Computed values

With LDA, we obtain for fcc Cu a mean density of states in a window of roughly ±0.2 eV centred on EF of 0.286 states/eV per atom and a mean Fermi velocity ⟨vF⟩ of 11.22 10⁵ m/s.
With PBE, we obtain for the (001) FeSi-type PtGa surface (5.0 Å thin film) a mean density of states in a window of roughly ±0.2 eV centred on EF of 0.454 states/eV per atom.
With PBEsol, we obtain for a (100)-oriented surface of ThNi2P2 (thorium nickel phosphide) in P4/nmm (4.1 Å thin film) a mean density of states in a window of roughly ±0.2 eV centred on EF of 0.467 states/eV per atom.
With LDA, we obtain for a (001) thin film of AlAs (aluminum arsenide) (~8 Å thick) a mean density of states in a window of roughly ±0.2 eV centred on EF of 0.572 states/eV per atom.
With PBEsol, we obtain for the (010) orthorhombic PtSi surface (3.6 Å thin film) a mean density of states in a window of roughly ±0.2 eV centred on EF of 0.629 states/eV per atom.
With r2SCAN, we obtain for a (001) thin film of AuGa intermetallic (about 9 Å thick, with lanthanum in place of the outermost gallium) (remark: doubtful) a mean density of states in a window of roughly ±0.2 eV centred on EF of 0.486 states/eV per atom.
Calculations on RuO2 in P42/mnm with WC yield a mean density of states in a window of roughly ±0.2 eV centred on EF of 0.558 states/eV per atom.
With PBEsol, we obtain for a (110) thin film of NiZn intermetallic (about 8 Å thick, with platinum in place of the outermost zinc) (remark: doubtful) a mean density of states in a window of roughly ±0.2 eV centred on EF of 1.215 states/eV per atom and an electron spin polarization in an energy window around EF of -24.01 %.
Calculations on beta-tin Si in I41/amd with r2SCAN yield a mean density of states in a window of roughly ±0.2 eV centred on EF of 0.329 states/eV per atom and a mean Fermi velocity ⟨vF⟩ of 13.15 10⁵ m/s.
Calculations on a (10-10)-oriented surface of AlCu intermetallic in R-3m (6.3 Å thin film) with AM05 yield a mean density of states in a window of roughly ±0.2 eV centred on EF of 0.320 states/eV per atom.
Calculations on Ge6SiC in P3m1 with PBE (remark: doubtful) yield a mean density of states in a window of roughly ±0.2 eV centred on EF of 0.066 states/eV per atom.
With r2SCAN, we obtain for a (110)-oriented surface of CuTe (copper telluride) in Fm-3m (7.6 Å thin film) a mean density of states in a window of roughly ±0.2 eV centred on EF of 0.614 states/eV per atom.
Calculations on Cu2Sb2Se5 in P-3m1 with PBEsol+D3(BJ) yield a mean density of states in a window of roughly ±0.2 eV centred on EF of 0.616 states/eV per atom.
Calculations on the (11-20) surface of PbSn in R-3m (10.2 Å film) with PBE yield a mean density of states in a window of roughly ±0.2 eV centred on EF of 0.545 states/eV per atom.
With LDA, we obtain for RuWO5 (ruthenium tungsten oxide) in Amm2 a mean density of states in a window of roughly ±0.2 eV centred on EF of 0.246 states/eV per atom.
With LDA, we obtain for a (010)-oriented surface of VNbS4 (vanadium niobium sulfide) in Cmmm (16.6 Å thin film) a mean density of states in a window of roughly ±0.2 eV centred on EF of 0.619 states/eV per atom.